DFT results

r²SCAN predicts that SrBiSbO6 [P-31c] has a Sr root mean square displacement (1D RMSD) at 0 K of 0.042 Å, a Bi root mean square displacement (1D RMSD) at 0 K of 0.029 Å, a Sb root mean square displacement (1D RMSD) at 0 K of 0.032 Å and an O root mean square displacement (1D RMSD) at 0 K of 0.058 Å. r²SCAN gives CaMg$_{2}$TeO$_{6}$ [R3] a Ca root mean square displacement (1D RMSD) at 0 K of 0.046 Å, a Mg root mean square displacement (1D RMSD) at 0 K of 0.051 Å, a Te root mean square displacement (1D RMSD) at 0 K of 0.028 Å and an O root mean square displacement (1D RMSD) at 0 K of 0.054 Å.